DFT (PBEsol) run on delta′-NbN in P63/mmc, -1% biaxial strain in the (0001) plane (remark: without LO-TO splitting) finished: top optical phonon = 670 cm-1
DFT-LDA run on CsCl-type ScAu (remark: without LO-TO splitting) finished: top optical phonon = 157 cm-1
PET-OMat-S (machine-learned potential) run on D022 TiAl3, at a pressure of 9 GPa (remark: without LO-TO splitting) finished: top optical phonon = 383 cm-1
PET-OMat-S (machine-learned potential) run on Al2NP in #26 (remark: without LO-TO splitting) finished: top optical phonon = 642 cm-1